1. α-quartz SiO2(10-10) with 7.6 vicinal silanols per nm², etch step (*O)2SiF2 + HF(g) + NH3(g) → (*O)SiF3 + *OH + NH3(g) (HF breaking the Si-O back bond, with NH3 as the proton's relay; once the site has reacted with 1 HF), 1.31 nm² cell: HSE06-D3(BJ)//r2SCAN+rVV10 with a CCSD(T) cluster correction (remark: r2SCAN+rVV10 missed its lab check on barriers; a lower path may exist; a proton is already shared or passed in the adsorbed state) forward barrier from the adsorbed state 1.10 eV